DFT results

Co on Al's site in alpha-Al2O3 (space group R-3c) (charge -1, spin 3/2, about C3 symmetry, nucleus: Al with 6 O at 1.86 to 1.98 Å, 3.44 Å from the atom with the most spin, mean of 3 alike) was studied in HSE06 (remark: the isotropic part lacks core polarization), where its ²⁷Al isotropic hyperfine coupling constant equals 0.76 MHz and its ²⁷Al dipolar hyperfine coupling b (A$_∥$ = a$_{iso}$ + 2b) equals 0.52 MHz. Within r2SCAN on HSE06 geometries, the Ca-Li pair ($\mathrm{Ca_{Al}}$–$\mathrm{Li_{Al}}$) in aluminum nitride (charge -2, spin 1/2, about Cs symmetry, nucleus: Al with 4 N at 1.88 to 1.91 Å, 3.21 Å from the atom with the most spin) (remark: the isotropic part lacks core polarization) is found to have a ²⁷Al isotropic hyperfine coupling constant of 1.07 MHz and a ²⁷Al dipolar hyperfine coupling b (A$_∥$ = a$_{iso}$ + 2b) of 0.63 MHz.